According to r²SCAN+rVV10, N2 adsorbed on Si(110), with one H on each top Si atom (coverage 0.80 per nm², intact) has a shortest nonbonded distance from adsorbate N to surface H of 3.06 Å and a largest change in N-N bond length on adsorption of 0.001 Å. At the r²SCAN+rVV10 level, Sn(NMe2)4 adsorbed on amorphous SiO2 with 4.1 Si-CH3 per nm² (adsorbed as the whole molecule, 0.69 per square nanometre) (remark: one small patch, and a learned potential made the glass) shows a shortest nonbonded distance from adsorbate N to surface H of 2.39 Å, a largest change in Sn-N bond length on adsorption of -0.017 Å, a largest change in C-H bond length on adsorption of 0.012 Å and a largest change in C-N bond length on adsorption of -0.010 Å. According to r²SCAN+rVV10, AlN(0001) with NH$_2$ on three of every four top Al atoms and NH$_3$ on the fourth, with adsorbed N$_2$O (adsorbed as the whole molecule, 1.00 per square nanometre) (remark: the slab has an unscreened polarization field) has a shortest nonbonded distance from adsorbate N to surface H of 2.58 Å, a largest change in N-N bond length on adsorption of 0.000 Å and a largest change in N-O bond length on adsorption of 0.000 Å.